Crystal & Space group & Case & Theory & Surface energy σ [J m⁻²] \\
\hline
monoclinic Sr2CdIrO6 & P21/c & (10-1) surface & r2SCAN & 1.11 \\